At the DFT (r2SCAN) level, LuScO3 (lutetium scandate) (P63cm) (remark: or more) shows a m*e along the heaviest axis of 50 m_e.
According to DFT (r2SCAN), K2SbO2(PO4) (Pnma) has an ε_elec from r2SCAN of 2.60.
According to isotropic Eliashberg theory in r2SCAN, LaMgAl3 (I-4m2) has an isotropic Eliashberg Tc of 0.3 K.
According to DFT (r2SCAN), stannite Cu2BeSnS4 has a lattice thermal conductivity κa at 300 K from r2SCAN BTE calculations of 7.24 W/m-K, a b-axis κl at T = 300 K obtained by solving the BTE with the r²SCAN functional of 7.24 W/m-K, a c-axis κ_lat at 300 K from first-principles Boltzmann transport (r²SCAN) of 6.88 W/m-K, a κ-weighted median phonon MFP (r2SCAN, BTE, 300 K) of 124.6 nm, an average lattice thermal conductivity κL at 300 K without isotope scattering (Boltzmann transport equation, r2SCAN) of 7.21 W/m-K and a four-phonon scattering rate of heat-carrying phonons normalized to their total rate at 300 K (Boltzmann equation, r2SCAN functional) of 13.0 %.
According to r2SCAN+D3, α-BeCl2 (Ibam) has a wavenumber of the strongest IR band of 492 cm^-1, an IR intensity of the strongest mode of 624 km/mol per formula unit, a volume-normalised total infrared band strength of 16.36 km/mol per Å³, an IR intensity ratio I_max/ΣI of 58 % and a frequency of the highest optical mode at q = 0 neglecting LO–TO splitting of 696 cm^-1.
According to DFT (r2SCAN), a (11-20)-oriented surface of GaTiO3 (P-31m) has a surface formation energy of 0.95 J m⁻².
According to DFT (r2SCAN), the (100) surface of AlTa2O6 (Cmmm) has a surface formation energy of 0.86 J m⁻².
According to DFT (r2SCAN), a (21-31)-oriented surface of YMgCd (P-62m) has a surface formation energy of 1.11 J m⁻².
According to HSE06, on the structure from r2SCAN+U, of the electrons alone, at long wavelengths, Gd3AlO6 (Cmc21) has an optical anisotropy Δn of 0.018 and an index of refraction (n) of 1.918.
At the Boltzmann equation in r2SCAN level, scheelite-type NaSmMo2O8 (I-4) (temperature: 300) shows a direction-averaged lattice contribution to the thermal conductivity at 300 K from Boltzmann transport theory at the r2SCAN level of 2.89 W/m-K, a lattice thermal conductivity along the least conductive direction at 300 K (r2SCAN) of 2.65 W/m-K, a κL,max/κL,min at 300 K (r2SCAN, BTE) of 1.14, a mean relative phonon linewidth at 300 K (BTE, r2SCAN) of 2.70 % and a wave-like tunneling fraction of the lattice thermal conductivity at 300 K from the Boltzmann transport equation with r2SCAN of 11.72 %.
In the lab, GeSe2 (phase not stated) shows a formation enthalpy of -90 kJ/mol, or -0.311 eV/atom (298 K). According to optB86b-vdW, GeSe2 (germanium diselenide) (P-3m1) has a formation energy per atom of -0.14 eV per atom.
According to DFT (r2SCAN), Ba3Tm4O9 (R32) has a crystal density of 7.85 g/cm3 and an energy relative to the most stable decomposition products of 10 meV per atom.
According to DFT (r2SCAN), ullmannite-type BiIrS has a lattice contribution to the thermal conductivity at 300 K, maximized over direction (Boltzmann equation, r2SCAN functional) of 16.03 W/m-K.
According to DFT (r2SCAN), a (2 1 0)-oriented surface of Ca3Pd2Ga2 (Pbcm) has a vacuum work function of 3.00 eV.
At the DFT (r2SCAN) level, Be2Ge2As3P (C2) shows a crystal density of 4.54 g/cm3, an energy relative to the most stable decomposition products of 3 meV per atom and a cohesive energy Ec of 3.68 eV per atom.
At the r2SCAN+rVV10 level, the (12-32) surface of CsBeCl3 (R3m) (remark: perhaps lowered by a distortion) shows a surface formation energy of 0.24 J m⁻².
At the Boltzmann equation in r2SCAN level, ordered Mg0.2Zn0.8Se (P3m1) shows a κL,max/κL,min at 300 K (r2SCAN, BTE) of 1.55, a r2SCAN BTE phonon thermal conductivity κph in the direction of poorest heat conduction at 300 K of 8.79 W/m-K, a mean relative phonon linewidth at 300 K (BTE, r2SCAN) of 0.80 %, a direction-averaged lattice contribution to the thermal conductivity at 300 K from Boltzmann transport theory at the r2SCAN level of 12.01 W/m-K and an isotropically averaged lattice contribution to the thermal conductivity for a crystallite size of 20 nm at 300 K (DFT, r2SCAN) of 3.17 W/m-K.
At the DFT (r2SCAN) level, Ag2GeTe2Se (Imm2) shows a magnetization M of 0.00 μB per atom.
At the r2SCAN+rVV10 level, a (2 1 0)-oriented surface of InSn3Te4 (P4/mmm) shows a surface formation energy of 0.38 J m⁻².
According to linear response in r2SCAN, Y4ZrRh5 (P4/mmm) has an electron-phonon coupling parameter λel-ph of 0.20.
At the phonons at Γ and the response to a field (r2SCAN+rVV10) level, InGeSe3 (R-3) (temperature: 600, bands: hse06, carriers: electrons, doping: 19) shows a static dielectric constant εs (AMSET input) of 13.7 and an effective polar optical phonon energy ħω_po of 23 meV.
At the DFT (r2SCAN) level, SnB4O7 (tin tetraborate) (Pmn21) shows a lattice contribution to the thermal conductivity at 300 K, maximized over direction (Boltzmann equation, r2SCAN functional) of 8.16 W/m-K.
According to DFT (r2SCAN), Sr3IrN3 (P63/m) has a magnetization M of 0.13 μB per atom.
At the DFT (r2SCAN) level, RuO2 (P42/mnm) shows a magnetization M of 0.00 μB per atom.
According to Boltzmann equation in r2SCAN, olivine-type Mn2SiS4 (Pnma) (remark: without scattering by spins) has a κL,max/κL,min at 300 K (r2SCAN, BTE) of 1.99, a r2SCAN BTE phonon thermal conductivity κph in the direction of poorest heat conduction at 300 K of 1.68 W/m-K and a r²SCAN-calculated mean κph at 300 K of 2.48 W/m-K.
According to DFT (r2SCAN), NiAuGe2 (P-3m1) has a magnetization M of 0.00 μB per atom.
According to Boltzmann equation in r2SCAN, kuksite (Pb3Zn3(TeO6)(PO4)2) has a mean relative phonon linewidth at 300 K (BTE, r2SCAN) of 11.17 %.
According to DFT (r2SCAN), ordered Sn0.5Si0.5O2 (P3121) has an average volume per atom of 14.5 Å³/atom.
According to r2SCAN with the gap of HSE06, with independent particles, TlCuHfS3 (Cmcm) has a film k at 193 nm of 1.71 and a thin-film refractive index (n) at λ = 193 nm of 2.18.
According to DFT (r2SCAN), Sc5HfN4 (C2/m) has an average volume per atom of 13.9 Å³/atom.
At the r2SCAN+rVV10 level, Ga4Se3 (Pnnm) shows a formation energy per atom of -0.48 eV per atom.
According to DFT (r2SCAN), SrSn2O3 (P21/c) has an average volume per atom of 20.9 Å³/atom.